DFT results

Crystal & Space group & System & Method & Remark & Result & experimental value \\
\hline
hexagonal HfRhGe & P6̄2m & (101̄0) face, film thickness 11.3 Å & r2SCAN+SOC & doubtful: it includes the strain energy of another functional's geometry & surface energy per unit area 2.39 J m-2 & - \\
orthorhombic W₆Mo & Fmmm & - & PET-OMat-S (machine-learned potential) & - & bulk modulus B0 287 GPa & - \\
NiV2S4 & C2/m & - & r2SCAN & - & DOS within ~0.2 eV of EF 0.661 states/eV per atom & - \\
orthorhombic InGaAl₃N₅ & Imm2 & neutral gallium-on-indium antisite (Ga_In), 50-atom supercell, referenced to the pure elements & PBEsol & - & E_form -1.34 eV & - \\
tetragonal Hf₅VRu₄ & P4/mmm & (110) face, film thickness 6.8 Å & HSE06 & - & DOS within ~0.2 eV of EF 0.479 states/eV per atom; degree of spin polarisation around EF -7.64 %; largest on-site spin moment 2.821 Bohr magnetons & - \\
tetragonal AgCuAlInTe₄ & I4̄ & - & PET-OMat-S (machine-learned potential) & - & volume 31.3 Å^3/atom & - \\
tetragonal Nb₂Se & P4/nmm & - & HSE06+D3(BJ) & - & DOS within ~0.4 eV of EF 0.399 states/eV per atom & - \\
two-layer pseudowollastonite (CaSiO₃) & - & chromium atom occupying a silicon lattice site (Cr_Si) (site 2 of 2), 1/6 substitution & r2SCAN & - & total spin moment per cell 2 Bohr magnetons & - \\
orthorhombic GaAlNAs & P222₁ & neutral gallium vacancy (V_Ga), simulation box of 32 atoms & HSE06 & - & DOS within ~0.4 eV of EF 0.135 states/eV per atom & - \\
alpha-V₂O₅ & - & gallium atom occupying a vanadium lattice site (Ga_V), 1/8 substitution & DSH & - & calculated largest energy gap near the Fermi level 3.662 eV; calculated HOMO-LUMO gap 3.662 eV; total spin moment per cell 2 Bohr magnetons; largest on-site spin moment 1.524 Bohr magnetons & undoped V2O5 (Pmmn): band gap = 2.24 eV (single crystal) \\
rhombohedral Y₈Ge₃SbTe₄ & R3̄m & neutral tellurium-on-germanium antisite (Te_Ge), 32-atom supercell, referenced to the pure elements & MACE-MPA-0 (machine-learned potential) & - & E_form -0.91 eV & - \\
hexagonal Au₅Al & P6̄2m & - & r2SCAN & - & calculated energy gap 0.00 eV & - \\
orthorhombic Ti₂VMo₅N₄ & Pmm2 & neutral titanium vacancy (Vac_Ti) (site 1 of 2), simulation box of 24 atoms & r2SCAN & - & DOS within ~0.4 eV of EF 0.544 states/eV per atom & - \\
monoclinic Bi₂Sb₂S₃Te₃ & C2/m & - & r2SCAN+D3(BJ) & - & lattice parameter a 7.180 Å; b 4.145 Å; unit cell dimension c 19.76 Å & - \\
KLiSeO4 & Imm2 & - & r2SCAN+D3(BJ)-ATM & - & electron band mass 0.63 m0 & - \\
β-SrCN₂ & - & (101̄0) face, film thickness 3.4 Å & HSE06 & - & average nearest-neighbor distance ⟨dNN⟩ 1.504 Å; distance between the top and bottom atomic planes of the slab 3.109 Å; shortest nearest-neighbor distance 1.217 Å & - \\
tetragonal La₃Fe₂N₃P₂ & I4/mmm & - & r2SCAN+rVV10 & - & ΔHf -1.31 eV atom⁻¹ & - \\
GdAgSi & P-62m & Y substituting for Gd, 1 in 9 & HSE06 & - & ΔE_sub -0.23 eV & - \\
trigonal InBi₄Se₇ & P3̄m1 & neutral selenium vacancy (V_Se) (site 3 of 4), simulation box of 36 atoms & vdW-DF3-opt2 & - & DOS within ~0.4 eV of EF 0.292 states/eV per atom & - \\
tetragonal CaLaZn & I4mm & neutral lanthanum-on-calcium antisite (La_Ca), simulation box of 27 atoms & HSE06 & - & DOS within ~0.4 eV of EF 0.762 states/eV per atom & - \\
TiCrCl₆ & - & 2D sheet & PBEsol+SOC & doubtful: the cell and its end members may not have kept one structure & ΔE_mix vs. isostructural 2D CrCl₃ and 2D TiCl₃ 17.49 meV/atom & - \\
monoclinic Pd₇Ni₅ & C2/m & (100) face, film thickness 5.4 Å & PBEsol & - & surface energy per unit area 1.94 J m-2 & - \\
cubic CaLaAuCu & F4̄3m & neutral lanthanum-on-gold antisite (La_Au), 32-atom supercell, referenced to the pure elements & r2SCAN+SOC & doubtful: it includes the strain energy of another functional's geometry & E_form 3.10 eV & - \\
YScZnIn & F-43m & (110) surface, 10.0 Å film & PBEsol & - & work function Φ 3.84 eV & - \\
MnHfSb2 & P-3m1 & (10-10) surface, 13.7 Å film & r2SCAN & - & calculated energy gap 0.00 eV & - \\
tetragonal TaWIr₆ & P4/mmm & neutral tantalum-on-iridium antisite (Ta_Ir) (site 1 of 2), simulation box of 32 atoms & HSE06 & - & DOS within ~0.4 eV of EF 0.322 states/eV per atom & - \\
orthorhombic Pt₂Co₅Cu & Cmmm & - & EAM (force field) & - & isotropic aggregate VS 2.046 km s⁻¹; θD^el 301.0 K & - \\
SrTaF7 & P21/m & - & HSE06 & - & calculated lowest direct bandgap 8.042 eV & - \\
C11b Cr₂Al & I4/mmm & gallium atom occupying an aluminum lattice site (Ga_Al), 1/9 substitution & HSE06 & - & ΔE_sub 0.25 eV & - \\
orthorhombic Pt₃Si & Pnma & copper atom occupying a platinum lattice site (Cu_Pt) (site 2 of 2), 1/24 substitution & HSE06 & doubtful: it includes the strain energy of another functional's geometry & ΔE_sub 0.49 eV & - \\
Ta4AuC2P & P-6m2 & neutral Au-on-Ta antisite (site 1 of 2), 32-atom cell & PBEsol & - & DOS within ~0.4 eV of EF 0.419 states/eV per atom & - \\
orthorhombic InGaSe₂ & Pmma & 2D sheet, 2 layers thick & HSE06+D3 & - & average nearest-neighbor distance ⟨dNN⟩ 2.512 Å; distance between the outermost atomic planes 13.73 Å; mean interlayer d-spacing 8.478 Å & - \\